Calculated properties

With MEAM (force field), we obtain for MnFe2Co [Imm2] an atomic volume of 11.7 Å^3/atom.
When GaP (zinc-blende, F-43m) is measured, the surface energy is 1.9 J/m² ((110) face). With PBEsol, we obtain for hexagonal GaP (10-10) (13.3 Å thick) a surface energy per unit area of 0.76 J/m².
Calculations on ordered Ba0.5Sr0.5Bi3 [P4/mmm, No. 123] with PBE yield an atomic volume of 33.8 Å^3/atom.
Calculations on a (001) film of RuPt4 (about 14 Å thick ({110} on the underlying cubic axes), with Pd for the outermost Pt) with PBEsol yield a nearest-neighbor distance averaged over all atoms of 2.672 angstrom, a thickness d from the bottommost to the topmost atom of 12.15 angstrom and a distance from a substituted site to the nearest host atom in the film of 2.640 angstrom.
Calculations on a neutral sulfur monovacancy (VS) (site 3 of 7) in ordered WSe0.25S1.75 [Cm, No. 8] (relative to the pure elements, supercell of 24 atoms) with PBE (remark: doubtful: it includes the strain energy of another functional's geometry) yield an energy of formation of 2.96 eV.
With r2SCAN, we obtain for Cu3Al4 (100) [C2/m, No. 12] (4.4 Å thick) a work function Φ of 4.42 eV.
Calculations on ordered Ge0.75Si0.25 (11-20) [P3m1, No. 156] (H-capped slab of thickness 4.0 Å) with PBE yield an E_vac − E_CBM of 2.86 eV.
With optB86b-vdW, we obtain for a 2D sheet of ordered In0.5Ga0.5Se [P3m1, No. 156] (1-layer slab) (remark: doubtful) an E_vac − E_CBM of 4.61 eV.
Calculations on a 2D sheet of TlGaSeTe [R3m, No. 160] (4 ML) with rev-vdW-DF2 (remark: doubtful) yield a work function Φ of 5.91 eV.
Calculations on a vanadium atom occupying a niobium lattice site in NbP2O7 [Pa-3, No. 205] (sublattice concentration 1/4) with PBEsol (remark: doubtful) yield a substitutional energy of -0.50 eV.
Calculations on a titanium atom occupying a hafnium lattice site (TiHf) in Cu3Au-type HfIr3 (sublattice concentration 1/8) with r2SCAN yield a substitutional energy of 0.48 eV.
With PBE, we obtain for an antimony atom occupying a silicon lattice site (SbSi) (site 7 of 13) in GeSi13 [R3m, No. 160] (Sb doping level: 7.69%) a lattice constant a of 3.901 angstrom, a c-axis lattice parameter of 68.82 angstrom, an average nearest-neighbor distance at the 4-coordinate dopant site of 2.639 angstrom and a change in cell volume per atom of 4.603 %.